Simulation summary

compound	system	functional	remark	critical recoil energy [eV]	ratio of threshold recoil energy to frozen-atom removal energy
H-covered Si(110) (one H on each first-layer Si) after incorporating 2.4 HF units per nm² of surface	recoil ejection of SiF3 from the surface, entire SiF3 fragment knocked perpendicularly away from the surface, initially held by 1 Si–Si bond with its Si atom 0.95 Å lower than the highest atom, lateral cell area 1.25 nm², 0 K	r²SCAN molecular dynamics	this method missed its lab check on differences between elements' cohesive energies; the threshold for a recoil of one of its atoms alone could be quite different	5.17	1.67